DFT results

GaRhV2 (P4/mmm) | r²SCAN (remark: With all its spins parallel, the crystal lies 33 meV per spin above this order in r2SCAN, which is far less than in the model. So its spins don't follow the model, and none of these values can be relied on) | mean combined spin moment of each V atom and the polarization it induces: 1.36 μ_B
MnGa2Cl8 (Pc) | r2SCAN+U+rVV10 | mean combined spin moment of each Mn atom and the polarization it induces: 5 μ_B
MoNa2F6 (P42/mnm) | r2SCAN+U | mean combined spin moment of each Mo atom and the polarization it induces: 2 μ_B
In2ZrSc (Cmmm) | r²SCAN | mean combined spin moment of each Sc atom and the polarization it induces: 0.59 μ_B | mean combined spin moment of each Zr atom and the polarization it induces: 0.33 μ_B
Al2Ir2NiVTi2 (P-4m2) | r²SCAN | mean combined spin moment of each V atom and the polarization it induces: 2.58 μ_B | mean combined spin moment of each Ni atom and the polarization it induces: 1.06 μ_B
TaMnLi3O6 (C2) | r2SCAN+U | mean combined spin moment of each Mn atom and the polarization it induces: 3 μ_B
VFeAsO6 (P42nm) | r2SCAN+U | mean combined spin moment of each Fe atom and the polarization it induces: 5 μ_B | mean combined spin moment of each V atom and the polarization it induces: 1 μ_B
In3CrS6 (R3) | r²SCAN | mean combined spin moment of each Cr atom and the polarization it induces: 3 μ_B
VK2F6 (C2/m) | r2SCAN+U | mean combined spin moment of each V atom and the polarization it induces: 1 μ_B
IrCaAsO6 (P-31c) | r²SCAN | mean combined spin moment of each Ir atom and the polarization it induces: 2 μ_B
Al8Ir2Mo (Immm) | r²SCAN | mean combined spin moment of each Mo atom and the polarization it induces: 0.57 μ_B
BaPtAsO6 (P312) | r²SCAN | mean combined spin moment of each Pt atom and the polarization it induces: 1 μ_B
Rh2CaAs2 (I4/mmm) | r²SCAN | mean combined spin moment of each Rh atom and the polarization it induces: 0.33 μ_B
Fe2MnTaC (P4/mmm) | r²SCAN | mean combined spin moment of each Mn atom and the polarization it induces: 0.75 μ_B | mean combined spin moment of each Fe atom and the polarization it induces: 1.39 μ_B
MgMn2O4 (magnesium manganite) (I41/amd) | r²SCAN | mean combined spin moment of each Mn atom and the polarization it induces: 3.94 μ_B
Cr4WF12 (I4/mmm) | r2SCAN+U | mean combined spin moment of each Cr atom and the polarization it induces: 4 μ_B | mean combined spin moment of each W atom and the polarization it induces: 2 μ_B